Computed values

Calculations on the reaction Rh(acac)(cod)* + H* → Rh(cod)* + Hacac* on Rh(100) (Hacac: acetylacetone (enol), acac: acetylacetonate, cod: 1,5-cyclooctadiene) with harmonic transition-state theory on optB88-vdW//rev-vdW-DF2 (remark: the same calculation in rev-vdW-DF2 missed its lab check on barriers; the saddle is only one stage's, and another may be higher; DFT didn't follow the whole path) yield a lg(k<sub>f</sub>/s⁻¹) at 200 °C, site-normalised, unit coverages of 4.0, a lg(k<sub>f</sub>/s⁻¹) at 300 °C, site-normalised, unit coverages of 5.6, a lg(k<sub>f</sub>/s⁻¹) at 400 °C, site-normalised, unit coverages of 6.8 and a 300 °C reverse rate constant per site at unit coverages, log10(k/s⁻¹) of 3.7.
Calculations on the reaction O-SiH2Me* + H2O → O-SiHMe(OH)* + H2 (co-reactant's ligand exchange; following O-H* + SiH3Me → O-SiH2Me* + H2; the grafted Si is bonded to one O of the surface) on α-cristobalite SiO<sub>2</sub>(101) with a single-silanol surface concentration of 4.9 × 10¹⁴ cm⁻² (A<sub>cell</sub> = 1.63 nm²) with r2SCAN+rVV10 yield a zero-point energy correction to the activation barrier from the adsorbed state of -0.09 eV, a ZPE(TS) − ZPE(separated reactants) of 0.01 eV, a ZPE(adsorbed pre-reaction complex) − ZPE(separated reactants) of 0.10 eV and a ΔZPE (separated reactants → separated products) of -0.10 eV.
Calculations on H at a subsurface interstitial site of FM Ni(111) (hydrogen overlayer of 10.5 atoms/nm² (5 per cell), most loosely bound atom at its most stable interstitial site within a depth of 2.15 Å, others left adsorbed) with rev-vdW-DF2 yield a maximal host-lattice displacement u<sub>max</sub> produced jointly by all H atoms in the cell of 0.09 Å and an energy needed to deform the host lattice to accommodate all H atoms in the cell of 0.15 eV.
With r2SCAN+rVV10, we obtain for an isolated W adatom on Cu(111) with 25% Bi in the top layer (remark: the adatom is metastable, as it's lower once it enters or rearranges the surface; functionals disagree on its spin; the added element's arrangement is assumed) a distance to the closest Cu atom at the energetically most favorable site of 2.50 Å, a perpendicular height over the clean surface's highest atom, in the most favorable site of 0.93 Å, a Bader charge at the most stable site of 0.30 e and an absolute Hirshfeld spin moment of the adatom at its most stable site of 1.44 μB.
With binary-encounter-Bethe (BEB) theory on Hartree-Fock orbitals with an ωB97M-V threshold, we obtain for gaseous GeH2(NHMe2) (name: (dimethylamine)dihydridogermanium) (remark: this method missed its lab check) a peak electron-impact TICS of 12.8 Å².
Calculations on an In atom (bonded to 6 O; 3.08 Å from the defect) at an O vacancy holding two H (charge 0; as two H on metals; the missing O was bonded to 4 In; nearest metals In at 2.0 Å, In at 2.2 Å, In at 2.3 Å, In at 2.4 Å and In at 3.3 Å) in In<sub>2</sub>O<sub>3</sub> in the amorphous phase with r2SCAN meta-GGA (remark: not checked against measurements; a learned potential made the glass; with the core hole its sign may differ) yield an In 1s binding energy shift in the initial-state approximation, relative to the In mean in the pristine film of -0.16 eV and an In 1s binding energy shift in the initial-state approximation, relative to the same atom without the defect of 0.04 eV.
With RPBE//rev-vdW-DF2, we obtain for the reaction 5 AlH3(N(CH3)3)(g) + 2 NiCp(NO)(g) → Ni2Al3(s) + 2 AlCp(g) + 5 N(CH3)3(g) + 5/2 H2(g) + 2 NH3(g) + 2 H2O(g) (remark: this method missed its lab check, putting depositions too far uphill) a reaction energy (electronic) of -8.76 eV, a reaction Gibbs energy at 200 °C with all gaseous species at partial pressures of 1 bar of -12.20 eV, a reaction Gibbs energy at 300 °C with all gaseous species at partial pressures of 1 bar of -13.03 eV and a reaction Gibbs energy at 400 °C with all gaseous species at partial pressures of 1 bar of -13.85 eV.
With PBEsol on HSE06 geometries, we obtain for Rh replacing Si in 4H-SiC (4H polytype, charge 0, spin 1/2, on the hexagonal site of Si, about Cs symmetry, nucleus: Si with 4 C at 1.87 to 1.89 Å, 3.12 Å from the atom with the most spin, mean of 2 alike) a Voronoi spin population of the atom of 0.025 electrons.
With rev-vdW-DF2, we obtain for the band of the O-Si stretch of Si bonded to three C and O (one mode per cell) at the reacting site after the step SiMe3(NMe2) → SiMe3* + NMe2* on clean MgO(100) slab (1.4 nm² per periodic cell) (remark: the product may have lower forms) an average interatomic distance in the bonds that stretch of 1.718 Å.
Calculations on the gas-phase ligand exchange Ta((CH3)3CN)(N(CH3)2)3 + SiH(CH3)3 → TaH((CH3)3CN)(N(CH3)2)2 + Si(CH3)3(N(CH3)2) with PW6B95-D3(BJ)//ωB97X-D3(BJ) (remark: not checked against measurements) yield an enthalpy of activation at 298 K (singlet pathway, from separated reactants) of 40.8 kJ/mol.
Calculations on an interstitial N<sub>2</sub> molecule in amorphous In-Ga-Zn oxide (In:Ga:Zn = 2:1:2) (mean of void-adjacent sites) with HSE06 + transition-state theory with r2SCAN prefactors (remark: a learned potential made the glass; not checked against measurements; a lower hop is often missed; one hop doesn't show how mobile it is) yield a log10 of the lowest-energy-barrier N<sub>2</sub> hop rate per second at 100 °C (charge 0) of -4.1, a log10 of the lowest-energy-barrier N<sub>2</sub> hop rate per second at 250 °C (charge 0) of 0.5 and a log10 of the lowest-energy-barrier N<sub>2</sub> hop rate per second at 400 °C (charge 0) of 3.1.
Calculations on the Mn(SiH<sub>3</sub>)(CO)<sub>3</sub>⁻ + CO⁺ ion-pair channel of gas-phase Mn(SiH<sub>3</sub>)(CO)<sub>4</sub> under electron impact with B2GP-PLYP-D3(BJ)//ωB97X-D3(BJ) (remark: not checked against measurements; the double hybrid and the other functionals disagree; a ground state's spin is unsure) yield a minimum energy thermochemically required for the reaction at 0 K of 15.01 eV.
Calculations on a Si vacancy with 2 N in place of 2 C beside it near the interface of nitrided SiO2 on the polar faces of 4H-SiC (interface 1, nitrided SiO<sub>2</sub> against the Si face ((0001)) of 4H-SiC, 3.2 Å into the 4H-SiC) with HSE06 hybrid DFT (remark: one site in one model; shallow levels aren't counted; a broken-symmetry spin state) yield a thermodynamically stable charge state with E<sub>F</sub> at the 4H-SiC valence band maximum of 0.00 e and a q(E<sub>F</sub> = E<sub>C</sub>), 4H-SiC of -2 e.
Calculations on an ordered monolayer of the thiol C8H18S (R-SH → RS* + ½ H2, R = octyl) on bare (110)-oriented niobium surface (grafting density 4.34 molecules/nm², 1 per simulation cell) with optB88-vdW on rev-vdW-DF2 geometries (remark: not checked against measurements; noisy by about 0.05 eV) yield a work function of the bare surface of 4.71 eV.
With r2SCAN meta-GGA, we obtain for migration of the Sc<sub>Y</sub>–V<sub>Y</sub> pair in cubic Y<sub>2</sub>O<sub>3</sub> (path: the lowest for long-range travel, charge -3) (remark: a rival form or path lies close; not checked against measurements) a migration volume ΔV<sub>m</sub> = ∂E<sub>m</sub>/∂P of 10.3 Å3, a rate of change of the diffusion barrier with equibiaxial tensile strain in the (001) plane, lowest value over orientations of -193 meV/%, a strain derivative of the migration barrier for biaxial strain in the (001) plane (tensile positive), maximum over orientations of 17 meV/%, a (∂E<sub>m</sub>/∂ε)_min over orientations, uniaxial stress along [110], tension positive of -104 meV/% and a (∂E<sub>m</sub>/∂ε)_max over orientations, uniaxial stress along [110], tension positive of 50 meV/%.
Calculations on an ordered monolayer of the thiol C10H5F17S (R-SH → RS* + ½ H2, R = 1H,1H,2H,2H-perfluorodecyl) on clean ZrN(100) (grafting density 3.82 molecules/nm², 2 per simulation cell) with optB88-vdW on rev-vdW-DF2 geometries (remark: not checked against measurements) yield an energy change per molecule on reaction of the gas with the uncoated surface (negative if energy is released) of -3.01 eV.
With LAK + Landauer transport, we obtain for Zn solute at the Σ5 (310)[001] STGB in bcc W (replacing W, 3.15 solute atoms per nm²) (remark: the same calculation in r2SCAN missed its lab check on pure metals' clean boundaries; may not be converged) a segregation-induced change in GB specific resistance of 0.7 fΩ m², a specific resistance of 1.98 fΩ m², an average electron reflection coefficient of 60.3 % and a Landauer–Büttiker conductance per unit area of 0.3043 ×10¹⁵ S/m².
With HSE06-D3(BJ)//r2SCAN+rVV10, we obtain for the reaction AlCH3(g) + NH2* → NH(AlH(CH3))* (insertion in a surface bond) at a surface In atom on otherwise H-covered InN(0001) (H on three top atoms in four, a neighbouring In bears H, 1.30 nm² cell) (remark: not checked against measurements; the path was followed in a higher electronic state; the surface rearranged as it relaxed) a transition state energy with respect to the isolated reactants of -2.18 eV and a reverse barrier height with respect to an intermediate of 0.94 eV.
Calculations on a Ga atom (neighbours O at 1.86, 1.87 and 1.93 Å; H at 1.53 Å; nearest metal Ga at 2.81 Å; 1.53 Å from the defect) at interstitial H (charge -1; as H on metal; nearest metals Ga at 1.5 Å, Zn at 2.2 Å, Ga at 2.7 Å, Ga at 3.0 Å and Ga at 3.3 Å) in a-GaZnO (Ga:Zn = 5:1) with LAK ΔSCF on r2SCAN geometries (remark: not checked against measurements; a learned potential made the glass; usually not the lowest form at this charge; includes a lasting rearrangement of the glass; without the cell's charged background, about 0.2 eV higher per unit of positive charge) yield a gallium 2p core-level binding energy minus its mean value in the film without defects of -0.02 eV.
With HSE06 hybrid DFT, we obtain for Tc replacing Ti in antiferrodistortive TiSrO<sub>3</sub> (charge 0, spin 3/2, about C1 symmetry, nucleus: Tc with 6 O at 1.97 to 2.00 Å, part of the defect and with the most spin) (remark: transition-metal guests' couplings missed their lab check; some of the distortion may be the host's own; the orbital term is left out, and may be large) a smallest-magnitude principal value of the ⁹⁹Tc hyperfine tensor of -329 MHz, a principal value of A(⁹⁹Tc) second largest in magnitude of -330 MHz, a ⁹⁹Tc principal hyperfine coupling constant of largest magnitude of -330 MHz and a core-electron part of the hyperfine constant A<sub>iso</sub>(⁹⁹Tc) of -74.2 MHz.
With HSE06 on r2SCAN geometries, we obtain for a Ga atom (neighbours O at 1.83, 1.88 and 1.89 Å; H at 1.58 Å; nearest metal In at 3.07 Å; 1.58 Å from the defect) at an O vacancy holding two H (charge 0; as two H on metals; the missing O was bonded to 2 In and 2 Ga; nearest metals Ga at 1.6 Å, Ga at 1.9 Å, In at 2.9 Å, In at 3.4 Å and In at 3.5 Å) in amorphous phase of In-Ga-Zn-O with 3:2:1 cation stoichiometry (remark: such values missed their lab check; a learned potential made the glass; includes a lasting rearrangement of the glass) a ⁷¹Ga quadrupolar coupling constant C_Q of 18.1 MHz and an EFG asymmetry parameter η of 0.72.
Calculations on the reaction Ti(CH3)Cl3* → TiCl3* + CH3* on Si-terminated C54-TiSi2(111) precovered with 10.3 Cl per nm² (1.36 nm² cell) with rev-vdW-DF2 (remark: this method missed its lab check on clean surfaces' barriers; the layer has a lower arrangement that the search missed; the surface itself rearranges; counts from the reactant's rearranged layer; may include a further rebuilding of the surface; it binds differently on the clean surface) yield a coverage-induced shift of the transition-state energy from its clean-surface value, both relative to the gas phase of 1.81 eV.
Calculations on the band of the scissor of NH2 bonded to Hf and Si (one mode per cell) at the reacting site before the step N-Hf(NH2)(NEtMe)2* + NH3 → N-Hf(NH2)2(NEtMe)* + HNEtMe (earlier: Hf(NEtMe)4 binds at N-H and loses NEtMe as HNEtMe, then NH3 replaces the grafted group's NEtMe with NH2, releasing HNEtMe) on (0001) surface of β-Si<sub>3</sub>N<sub>4</sub> bearing 6.0 NH<sub>2</sub> and 6.0 NH per square nanometer (1.5 nm² per periodic cell) with rev-vdW-DF2 (remark: such values missed their lab check in r2SCAN+rVV10) yield a harmonic vibrational frequency of 1535 cm-1.
Calculations on one impact of a neutral 75 eV Ar atom on clean (110)-oriented molybdenum surface (snapshot at peak force on a projectile launched straight down at a 0 K slab, toward a spot 0.1 Å from the highest Mo atom, on a line 0.10 Å from a top Mo and 1.47 Å from another Mo 2.1 Å below the top) with r2SCAN molecular dynamics (remark: one trajectory, not a mean) yield a force F exerted on the projectile of 204.2 eV/Å, an internuclear distance between the projectile and the closest Mo atom of 1.23 Å, a signed depth of the projectile from the uppermost host atom (positive downward) of -1.13 Å and a kinetic energy of the projectile of 9.43 eV.
Calculations on the aqueous cleavage of the Ga-O bond of Ga(OH)2(H2O)-OIn(OH)2(H2O) (a cluster model of an oxide of In, Ga, Zn or Sn, such as IGZO or ITO) by F⁻ (1 M etchant, 3 more waters treated explicitly, bond from the metal to the incoming group forms first) with LC-ωPBE-D3(BJ)/SMD//B3LYP-D4 (remark: this method missed its lab check; includes the metal's uptake of water; the metal may hold too few waters; forms with a further bridge, which can be much lower, were left out) yield a reactant-complex free energy at 25 °C, referenced to the free reactants of -25.3 kJ/mol, a ΔG of TS1 for Ga-F bond formation at 25 °C with respect to the separate reactants of 0.2 kJ/mol, a Gibbs free energy of the intermediate (bond intact, new non-water ligand on the metal) relative to the separated reactants at 25 °C of -18.9 kJ/mol and a Gibbs energy at 25 °C of the second transition state, where the gallium–oxygen bond breaks, referenced to infinitely separated reactants of 4.6 kJ/mol.
Calculations on the band of the O-H stretch of hydrogen-bonded OH bonded to two La and Mo (one mode per cell) at the reacting site after the step O-H* + MoO2Cl2 → O-MoO2Cl* + HCl on La<sub>2</sub>O<sub>3</sub>(0001) (hexagonal, hydroxylated, 10.0 OH/nm²) (1.2 nm² per periodic cell) with rev-vdW-DF2 (remark: such values missed their lab check in r2SCAN+rVV10; one of several forms of this termination; the product may have lower forms) yield a harmonic vibrational frequency of 3428 cm-1.
With r2SCAN on HSE06 geometries, we obtain for Cr replacing Ge in rutile GeO<sub>2</sub> (#136) (charge +1, spin 1/2, about D2h symmetry, nucleus: Ge with 6 O at 1.86 to 1.90 Å, 2.89 Å from the atom with the most spin, mean of 2 alike) a ⁷³Ge quadrupolar coupling constant of 13.7 MHz and a Voronoi spin population of the atom of 0.013 electrons.
Calculations on the (110) facet of ScN (#225) (slab thickness 15.9 Å, stepped cleavage surface, lateral cell dimensions 4.50 × 6.36 Å, Sc at depth 1.46 Å from the uppermost atom) with r2SCAN meta-GGA yield a QTAIM atomic charge of 1.83 e and a closest Sc-N contact of 2.085 Å.
With r2SCAN+rVV10, we obtain for the reaction Hf(dmae)2* + 2 F* → Hf vacancy + HfF2(dmae)2(g) (dmae = 2-dimethylaminoethoxide) at a top Hf atom (originally bonded to 6 F; already out on the surface, 6.3 Å from its lattice site) on fluorinated (-111) surface of monoclinic HfO<sub>2</sub> with 18.3 F atoms per nm² (rebuilt surface structure, A<sub>cell</sub> = 1.31 nm²) (remark: not checked against measurements; includes a rearrangement of the surface; the last uptake includes an O atom's return to its site; the surface has many rebuilt forms, and lower ones may exist; the surface is metastable, as it has a lower form) an E<sub>des</sub> of the etch product of 3.91 eV.
With r2SCAN molecular dynamics, we obtain for one impact of a neutral 25 eV Ar atom on p(2×2) asymmetric-dimer model of clean Ge(100) (incident along the surface normal, on a trajectory passing 1.00 Å from the Ge atom 1.6 Å below the top and 1.57 Å from the Ge atom 3.0 Å below the top, substrate at 0 K, depth measured down from the topmost host atom, negative above it) (remark: one trajectory, not a mean) a kinetic energy carried by the projectile 1.2 fs into the trajectory of 25.03 eV, a kinetic energy carried by the projectile 7.1 fs into the trajectory of 24.99 eV, a kinetic energy carried by the projectile 13 fs into the trajectory of 24.64 eV, a kinetic energy carried by the projectile 19 fs into the trajectory of 23.14 eV, a kinetic energy carried by the projectile 25.4 fs into the trajectory of 18.84 eV and a kinetic energy carried by the projectile 32.9 fs into the trajectory of 11.26 eV.
With HSE06 on r2SCAN geometries, we obtain for an O atom (bonded to 2 In and 1 Ga; 2.94 Å from the defect) at an O vacancy holding two H (charge 0; as two H on metals; the missing O was bonded to 2 In and 2 Ga; nearest metals Ga at 2.2 Å, In at 2.3 Å, In at 2.4 Å, Ga at 2.5 Å and In at 3.4 Å) in amorphous phase of In-Ga-Zn-O with 2:3:1 cation stoichiometry (remark: such values missed their lab check; a learned potential made the glass) a C_Q(¹⁷O) of 5.79 MHz.
Calculations on substitutional Ir solute on the Re site at the (0001) deformation fault (I2) in Re (#194) with r2SCAN meta-GGA (remark: this method missed its lab check) yield a Δγ per 1% of sites (dilute random solution estimate) of 20.2 mJ/m².